DFT results

HSE06 hybrid DFT run on LaLuCu2O2Se2 (P4mm) finished: computed widest gap near the Fermi level = 2.078 eV, computed gap between filled and empty levels = 2.078 eV
GGA-PBEsol run on Ge3Si (P21/m), neutral Si on the Ge site (Si_Ge) (site 1 of 3), biaxially strained by +2% in the (001) plane ({10-10} in parent hexagonal indices), supercell of 32 atoms finished: mean outward shift of the defect site's first shell of neighbours = -0.041 Å, largest shift of a host atom = 0.045 Å
GGA-PBEsol run on Pd13Pt3 (Amm2), neutral vacancy on the Pd sublattice (V_Pd) (site 4 of 7), 32-atom simulation cell, Pd-rich chemical potentials finished: defect formation energy = 1.44 eV
PET-MAD-S 1.6 (machine-learned potential) run on Ca2N2S(010) (C2/c), slab thickness = 5.8 Å finished: surface energy = 0.77 J/m2
GGA-PBEsol run on InSeO3F (P-1) finished: transverse speed of sound in a polycrystal = 2.201 km/s, elastic Debye temperature = 302.0 K
GGA-PBEsol run on Cu6NiPt(010) (C2/m), slab thickness = 9.1 Å finished: work function = 5.00 eV
PBE0 run on Mg3HgTe2Se2 (Cmm2) finished: computed band gap = 2.46 eV
r2SCAN meta-GGA run on In2Y6NO (Fm-3m), S substitutional on N (S_N), 14.3% S-doped finished: lattice constant a = 9.627 Å, mean distance from the doped site to its 6 nearest neighbours = 2.542 Å, change in volume per atom = 1.497 %
PBE0 run on CdZnHgMgS4 (Pm) finished: computed band gap = 2.56 eV
HSEsol run on rh-indium(III) oxide finished: computed band gap = 2.57 eV; vs experiment: band gap = 3.0 eV (corundum type, approximate)
HSE06 hybrid DFT run on Al5IrFe4(110) (P4/mmm), slab thickness = 4.1 Å finished: computed band gap = 0.00 eV
GGA-PBEsol run on Ge2Si3C3 (Amm2), neutral vacancy on the C sublattice (V_C) (site 1 of 2), 32-atom host supercell finished: mean outward shift of the defect site's first shell of neighbours = -0.213 Å, largest shift of a host atom = 1.508 Å
BEEF-vdW run on Al6CuNiPt2 (P3m1), Zn substitutional on Al (Zn_Al) (next to 3 Cu and 3 Pt), 1 of 24 replaced finished: substitution energy = 0.40 eV
HSE06 hybrid DFT run on CoCaF4(001) (I41/a), slab thickness = 8.2 Å finished: ionization energy = 7.47 eV
vdW-DF run on AlPtNb6 (Pm-3) finished: computed band gap = 0.00 eV
GGA-PBEsol run on Sn6Ru4Sc (I-42m) finished: density of states within about 0.4 eV of the Fermi level = 0.598 states/eV per atom
N12 run on Al3Ag7 (P-1) (remark: doubtful) finished: density of states within about 0.2 eV of the Fermi level = 0.238 states/eV per atom
mTASK run on InGa3P2As2 (Pmm2), neutral P vacancy (next to 2 Ga and 2 In), 32-atom cell finished: net spin moment of the cell = 1 μB, largest spin moment on one atom = 0.111 μB
r2SCAN meta-GGA run on YLaSi2O7 (C2) finished: density = 4.350 g/cm³, mean distance to the nearest neighbour = 1.753 Å, lattice constant a = 7.096 Å, lattice constant b = 9.163 Å, lattice constant c = 4.734 Å, β of the conventional cell = 100.8 °
r²SCAN+D3(BJ) run on Zr2Hf2S7Te (Pm) finished: density of states within about 0.4 eV of the Fermi level = 0.133 states/eV per atom
r2SCAN meta-GGA run on ZnCd4S5, slab model of the (010) surface, thickness ≈ 10 Å, indexed as {110} in the underlying cubic cell finished: electron affinity = 4.10 eV
optB88-vdW run on CuZrSi2 (P4/nmm), Li substitutional on Cu (Li_Cu), 1 of 8 replaced finished: density of states within about 0.4 eV of the Fermi level = 0.378 states/eV per atom
HSE06 hybrid DFT run on Al7Ta6(10-11) (R-3m), slab thickness = 8.7 Å finished: computed band gap = 0.00 eV
GGA-PBEsol run on PdCuZnAl, (110) film, about 11 Å thick, with Sn for the outermost Al finished: work function = 4.54 eV